First-principles data

| Compound | Space group | Case | Method | Remark | Result | experimental value |
|---|---|---|---|---|---|---|
| Dy2Ni2Cd3 | Cmmm | - | r2SCAN | - | ρ 9.09 g/cm³; energy above the convex hull of competing phases 14 meV/atom; total density of states (TDOS) at EF 0.51 per eV per atom | - |
| Hf2RuAl3 (11-20) | P6_3/mmc, #194 | - | r2SCAN | - | vacuum work function 4.11 eV | - |
| Ti2GeN | P63/mmc | gap: HSE06, wavelength: 248, period: 100, width: 30, height: 150 | Meep, on PBEsol | - | wire grid polarizer contrast ratio at 248 nm 35.3 dB; transmittance of the wire-grid polariser at a wavelength of 248 nm 44 % | - |
| InGeTe3 | P-31m, #162 | - | rev-vdW-DF2 | - | ρ 5.93 g/cm³; energy above the convex hull of competing phases 12 meV/atom | - |
| ZnIn2SnP4 | I-42m, #121 | - | r2SCANh | - | εs 12.0 | - |
| Si5O(PO4)6 | R-3, #148 | - | r2SCAN+rVV10 | - | magnetization M 0.00 μB per atom | - |
| η-MgZn2 | P6_3/mmc, #194 | - | r2SCAN+rVV10 | - | spin polarization of the current (negative for minority spin) 0.00 %; rms electron velocity at the Fermi level 8.70 10⁵ m/s; ωp,min over all directions 5.28 eV; product of bulk resistivity and electron mean free path 16.3 10⁻¹⁶ Ω m²; resistivity × electron MFP, best axis 16.1 10⁻¹⁶ Ω m²; resistivity scaling figure of merit ρ0 × λ (worst axis) 16.8 10⁻¹⁶ Ω m² | - |
| Li2BaPb3 (30-31) | P6/mmm, #191 | - | PBEsol | - | vacuum work function 3.43 eV | - |
| mullite-type Bi2Ga4O9 (010) | - | - | r2SCAN | - | specific surface energy 0.79 J/m² | - |
| VFe3Si2 (10-14) | P-3m1, #164 | - | r2SCAN | - | vacuum work function 4.67 eV | - |
| Ca2Pt8Si | Amm2, #38 | - | r2SCAN | - | ρ 13.88 g/cm³; energy above the convex hull of competing phases 32 meV/atom; cohesive energy (E_coh) 5.71 eV/atom; total density of states (TDOS) at EF 0.43 per eV per atom | - |
| Th4AlGe | I422 | (312) surface | r2SCAN+rVV10 | - | specific surface energy 1.50 J/m² | - |
| Zr2TcCo | Fm-3m | (110) surface | r2SCAN | - | specific surface energy 2.24 J/m² | - |
| ScAuSi | P-6m2, #187 | - | r2SCAN | - | ρ 8.46 g/cm³; energy above the convex hull of competing phases -58 meV/atom; cohesive energy (E_coh) 4.84 eV/atom; total density of states (TDOS) at EF 0.12 per eV per atom | - |
| olivine-type NaTmGeO4 | - | temperature: 300, mass of: Na, mass: 132.9 | Boltzmann equation in r2SCAN, with Na's mass set to 132.9 | - | directionally averaged κL at room temperature from the r2SCAN phonon BTE with one element's mass altered 3.39 W/m·K; phonon thermal conductivity κph in the highest-κ direction at room temperature, from the Boltzmann equation with r2SCAN and a modified mass for one element 3.90 W/m·K; lattice thermal conductivity along the least conductive direction at room temperature (BTE, r2SCAN, one element's atomic mass modified) 2.87 W/m·K; ratio of κph along the most conductive direction to that along the least conductive at room temperature with one element assigned a different mass (Boltzmann transport, r²SCAN meta-GGA) 1.36; κ_lat (avg., isotopically pure, 300 K, r2SCAN-BTE, mass of one element modified) 3.41 W/m·K; mean relative phonon linewidth at room temperature (BTE, r2SCAN, one element's mass changed) 2.16 % | - |
| CaCuMg30O32 | P4/mmm, #123 | - | r2SCAN+U | - | B0 165 GPa | - |
| SrTi2Nb2O6 | P4/mmm, #123 | - | r2SCAN | without scattering by electrons; metallic, and in good metals electrons carry most of the heat; the lattice part leaves out scattering by electrons, so may be too high | a-axis lattice thermal conductivity at room temperature (r2SCAN, phonon BTE) 6.30 W/m·K; κph(300 K) parallel to b from the Peierls–Boltzmann equation at the r²SCAN level 6.30 W/m·K; phonon thermal conductivity along the c axis at room temperature from r2SCAN Boltzmann transport calculations 3.43 W/m·K; isotope-pure κph at room temperature, averaged over directions (BTE, r2SCAN) 5.40 W/m·K; κL along the highest-κ direction at room temperature (r2SCAN, BTE) 6.30 W/m·K | - |
| B4C | Cm, #8 | - | HSE06 | - | computed direct band gap 4.14 eV; ρ 2.56 g/cm³; energy above the convex hull of competing phases -66 meV/atom | B4C (boron carbide type, R-3m): density 2.52 g/cm³; B4C (R-3m): band gap 2.09 eV (optical measurements) |
| In3AlBi4 | P-43m | - | Boltzmann equation in r2SCAN | without scattering by electrons; metallic, and in good metals electrons carry most of the heat; the lattice part leaves out scattering by electrons, so may be too high | ratio of κL in the most conductive direction to that in the least conductive at room temperature (Boltzmann transport, r²SCAN) 1.00; lowest directional κL at room temperature (r2SCAN, phonon BTE) 5.81 W/m·K; r2SCAN direction-averaged lattice thermal conductivity κL at room temperature 5.81 W/m·K | - |
| Sr3Al2Sn2 | Immm, #71 | - | r2SCAN+rVV10 | - | B0 41 GPa | - |
| chalcopyrite BeSiAs2 | - | temperature: 600 | r2SCAN | - | κL along the highest-κ direction at 600 K (r2SCAN, BTE) 49.33 W/m·K; isotope-pure κph at T = 600 K, averaged over directions (BTE, r2SCAN) 49.02 W/m·K; fractional four-phonon contribution to the inverse lifetime of heat-carrying phonons at 600 K from Boltzmann transport theory at the r2SCAN level 22.12 %; Λ at κ_cum/κL = 0.5 (r2SCAN phonon BTE, 600 K) 186.2 nm; a-axis lattice thermal conductivity at 600 K (r2SCAN, phonon BTE) 48.63 W/m·K; κph(600 K) parallel to b from the Peierls–Boltzmann equation at the r²SCAN level 48.63 W/m·K | - |
| rock-salt InN | Fm-3m | - | r2SCAN's bands fitted to HSE06's (with spin-orbit coupling) | - | HSE06 band gap of the underlying bands, including spin–orbit coupling 0.96 eV | - |
| Fe5Pd4 | I4/mmm, #139 | - | r2SCAN | - | ρ 9.57 g/cm³; energy above the convex hull of competing phases 44 meV/atom; cohesive energy (E_coh) 4.48 eV/atom; total density of states (TDOS) at EF 0.72 per eV per atom | - |
| CuAu-type NiPt (100) | - | - | r2SCAN | - | specific surface energy 2.26 J/m² | - |